Li5AsO (P21/m) | r²SCAN+rVV10 | shear modulus 39 GPa | Young's modulus 91 GPa
LaMoN₃ (Pna2₁, #33) | r2SCAN | shear modulus 48 GPa | Young's modulus 124 GPa
Mn₃FeAl₁₁ (P1, #1) | r2SCAN | shear modulus 81 GPa | Young's modulus 193 GPa
Mn₂GeO₅ (C2/c, #15) | r²SCAN+U | shear modulus 60 GPa | Young's modulus 159 GPa
NbCr4C2N (R-3m) | r2SCAN | shear modulus 114 GPa | Young's modulus 277 GPa
CdIn₂SnAs₄ (I4̄2m, #121) | r²SCAN+rVV10 | shear modulus 27 GPa | Young's modulus 70 GPa
RbSb (P212121) | r²SCAN+rVV10 | shear modulus 6 GPa | Young's modulus 16 GPa
GeSi₂O₆ (P4₂/mnm, #136) | r2SCAN | shear modulus 196 GPa | Young's modulus 480 GPa
W₃TcSi₈ (P4/mmm, #123) | r2SCAN | shear modulus 187.6 GPa | Young's modulus 443 GPa
Mn₂FeGa (Cmcm, #63) | r2SCAN | shear modulus 60 GPa | Young's modulus 152 GPa
ZnAl₂S₄ (P2₁, #4) | r2SCAN | shear modulus 13 GPa | Young's modulus 32 GPa
EuYBiAuO₆ (P1̄, #2) | r2SCAN | shear modulus 38 GPa | Young's modulus 103 GPa
Th3IrH4O4 (P4/mmm) | r²SCAN+rVV10 | shear modulus 63 GPa | Young's modulus 169 GPa
ZrGe (Cmcm, #63) | r2SCAN | shear modulus 72 GPa | Young's modulus 182 GPa
NaSbTe2 (R-3m) | r²SCAN+rVV10 | shear modulus 20 GPa | Young's modulus 51 GPa
C₅H₄ (P1, #1) | r²SCAN+rVV10 | shear modulus 21 GPa | Young's modulus 53 GPa